fluorinated m-ZrO₂(1̄11), F areal density 18.0 × 10¹⁴ cm⁻², reaction Zr* + 4 F* + CH3COOH(g) → Zr vacancy + ZrF3(CH3COO)(g) + HF(g) at a top Zr atom (originally bonded to 6 F; already out on the surface, 6.4 Å from its lattice site), in a rebuilt form of the surface, 1.33 nm² cell by r2SCAN+rVV10 (remark: this method missed its lab check on which materials etch; the surface has many rebuilt forms, and lower ones may exist; the surface is metastable, as it has a lower form) -> overall reaction energy, normalised to the number of atoms removed 2.62 eV
HfF₄(1̄11) facet, reaction Hf* + 4 F* + 4 C2H6(g) → Hf vacancy + Hf(C2H5)4(g) + 4 HF(g) at a top Hf atom (originally bonded to 6 F), 1.78 nm² cell by rev-vdW-DF2//r2SCAN+rVV10 (remark: r2SCAN+rVV10 missed its lab check on which materials etch) -> overall reaction energy, normalised to the number of atoms removed 12.24 eV